DFT results

Gd8O24V7 (P-1) by DFT (r2SCAN) → rigidity modulus 79 GPa, Young modulus 205 GPa
MgMoN2 (P-6m2) by r²SCANh → total magnetic moment per atom 0.0 μB per atom